Simulation summary

- CoSi2(111) (Si-terminated)/WC-type TaN(0001) (Ta-terminated) CSL interface with Ru in place of Co, one impurity atom per 0.86 nm², near-coincidence match of 7:12 surface cells, in-plane rotation 10.9°, misfit accommodated by straining TaN -2.2% and -2.2%: r²SCAN (remark: not checked against measurements; an idealized interface, with no sites tried inside the TaN) impurity segregation energy at the most favourable site with respect to a substitutional lattice site in bulk CoSi2 (negative = exothermic) -1.07 eV
- Mn_Si at the Σ9 (221)[1-10] STGB in fluorite-structured CoSi2, replacing the least crowded silicon atom, one solute atom for every 1.27 nm²: r²SCAN (remark: not checked against measurements) segregation energy E_seg (zero: solute substituting in bulk CoSi2, negative: bound) -0.44 eV